DFT results

BaNi3Ga2 (P-1, #2) by SevenNet-l3i5 (machine-learned potential) (remark: doubtful; without LO-TO splitting) -> top zone-centre optical mode 262 1/cm
InGaAl3P5 (Imm2) by HSE -> cell volume per atom 21 Å^3/atom
ordered In0.8Ga0.2As0.8Sb0.2 (I-4m2, #119), (100) facet, 8.6 Å thick by mBEEF -> VBM depth below vacuum 5.0 eV
scandium(III) telluride (Fddd, #70) by WC (remark: doubtful: it includes the strain energy of another functional's geometry) -> enthalpy of formation -1.3 eV atom⁻¹
Ta3Mo3Al2C4 (P-3m1, #164) by GGA-PBEsol -> electronic density of states near the Fermi level (within about 0.4 eV) 0.467 states/eV per atom
IrPTe (P213), (001) surface, 15.1 Å film by r²SCAN -> VBM depth below vacuum 5.1 eV
TiWCo4Ru2Al4 (Pmm2, #25) by PET-OMat-S (machine-learned potential) -> bulk modulus 194 GPa
ZrPd2Cu (Pmmn, #59), (100) facet, 9.1 Å thick by HLE17 -> electronic density of states near the Fermi level (within about 0.2 eV) 0.539 states/eV per atom